A Si atom (bonded to 3 Si at 2.31 Å; 0.0 Å from the defect's centre; 1.3 Å into the Si from the interface) at a Si dangling bond (backed by three Si, a centre of the Pb family) (charge +1; 1.3 Å into the Si from the interface) in a stack of (111)Si/SiO<sub>2</sub> structure was studied in HSE06 (remark: one small model of the interface), where its q<sub>IAO</sub>(Si) in the ground state equals 0.27 e.

Within HSE06, a Si atom (bonded to 1 H at 1.70 Å and 3 C at 1.80 to 1.83 Å; bonded to the added H; 6.1 Å into the 4H-SiC from the interface at the Si face (0001) of 4H-SiC) at interstitial H (charge +1; 4.5 Å into the 4H-SiC from the interface at the Si face (0001) of 4H-SiC) in a stack of SiO<sub>2</sub> on the basal planes of 4H-SiC (remark: one small model of the interface) is found to have a q<sub>IAO</sub>(Si) in the ground state of 1.13 e.